Simulation summary

When ordered CdSe₀.₈₇₅S₀.₁₂₅ [F4̄3m, cubic] is calculated with r2SCAN, the calculated density is 5.42 g/cm3, the energy above the convex hull of competing phases is 3 meV atom⁻¹ and the cohesive energy Ec is 2.59 eV per atom.
When strontium aluminum tantalum oxide (SrAlTaO₅) [C2/c, monoclinic] is calculated with r2SCAN, the equilibrium crystal shape (ECS) elongation is 1.04, the flatness of the minimum-surface-energy crystal shape is 1.18, the surface area fraction of the dominant form on the equilibrium crystal shape is 21 %, the weighted surface energy γ̄ (Wulff shape) is 1.29 J m-2, the formation energy ΔEf for a 5 nm crystallite is -3.183 eV per atom and the degree of sphericity of the equilibrium crystal habit is 0.93.
When lead bismuth telluride (Pb₅Bi₂Te₈) [P3̄m1, trigonal] is calculated with r²SCAN+rVV10, the compression modulus is 38 GPa.
We ran r²SCAN+D4 on hafnium tantalum telluride (HfTa₂Te₆) [P3̄1m, trigonal] and found that its compression modulus is 29 GPa.